compound	space group	method	volume from machine-learning force field relaxation without DFT refinement [Å³/atom]	ML-potential formation energy at its own relaxed geometry [eV/atom]	energy relative to competing phases after MLIP-only relaxation [meV per atom]
PdCuPb	P63/mmc	a learned potential, which relaxed it where DFT didn't	17.09	-0.035	166
monoclinic Bi2Pd2Pt7Te6 (bismuth palladium platinum telluride)	Cm	a learned potential, which relaxed it where DFT didn't	22.14	-0.260	40
hexagonal KRhSb (potassium rhodium antimonide)	P63/mmc	a learned potential, which relaxed it where DFT didn't	29.07	-0.133	358
monoclinic ZrSbF7	P21	the learned potential PET-MAD, at its own relaxed structure and not DFT's	16.07	-3.288	62